First-principles data

1. MnAl (space group P4/mmm), (101) surface, 6.4 Å thin film: GGA-PBEsol surface energy 2.03 J/m2
2. Ca2N2S (space group C2/c), (010) surface, 3.9 Å film: HSE (remark: doubtful: it includes the strain energy of another functional's geometry) surface energy 0.66 J/m2
3. Sc2HfNiCu2Al3 (space group Amm2), (010) surface, 17.9 Å thin film: r²SCAN+rVV10 surface energy 2.07 J/m2
4. Ni4Cu5 (space group I4/mmm), (110) surface, 10.5 Å thin film: MEAM (force field) surface energy 1.68 J/m2
5. Ba3MoO6 (space group C2/m), (010) surface, 12.1 Å thin film: HSE (remark: doubtful: the cells may differ in a second way, such as a distortion that only some of them made, so their differences needn't come from the stated change) surface energy 0.53 J/m2
6. CoNi4Cu5 (space group C2/m), (100) surface, 12.4 Å thin film: GGA-PBEsol surface energy 2.29 J/m2
7. PbSe2 (space group I4/mcm), (100) surface, 6.4 Å thin film: MACE-MPA-0 (machine-learned potential) surface energy 0.19 J/m2
8. IrPTe (space group P213), (001) surface, 6.0 Å thin film: DFT-LDA (remark: doubtful: it includes the strain energy of another functional's geometry) surface energy 1.44 J/m2
9. Ti3TaW4 (space group Cmm2), (100) surface, 7.9 Å thin film: PET-OMAD-S (machine-learned potential) surface energy 2.94 J/m2
10. NiCuAl2 (space group Fm-3m), (110) surface, 6.2 Å film: HSE (remark: doubtful: it includes the strain energy of another functional's geometry) surface energy 1.43 J/m2
11. TaAs2 (space group C2/m), (010) surface, 10.1 Å thin film: MS0 (remark: doubtful: it includes the strain energy of another functional's geometry) surface energy 1.78 J/m2
12. L12 MnPd3 (space group Pm-3m), (111) surface, 4.4 Å film: MACE-MPA-0 (machine-learned potential) surface energy 1.35 J/m2